Calculated properties

compound  symmetry  case  theory  result  lab value
Ir2Co3  I4/mmm, No. 139  -  PET-OMat-S (machine-learned potential)  average volume per atom 12.4 Å³ per atom  -
TiFe2Al  Fm-3m, No. 225  -  r²SCAN  net spin moment 0.24 μB/atom  TiFe2Al (phase not stated): saturation moment per atom = 0.0275 μB (4.2 K)
Na4SiGeO6  Cm, No. 8  1 + 1 superlattice  GGA-PBEsol  average volume per atom 13.3 Å³ per atom  -
Zr2SiGe  P21/c  2 + 2 superlattice  r²SCAN  crystal density 6.456 g/cm³; mean nearest-neighbor separation 2.628 Å; a-axis length 7.711 Å; lattice constant b 5.358 Å; unit-cell edge length c 7.050 Å; interaxial angle β in the conventional cell 90.02 deg  -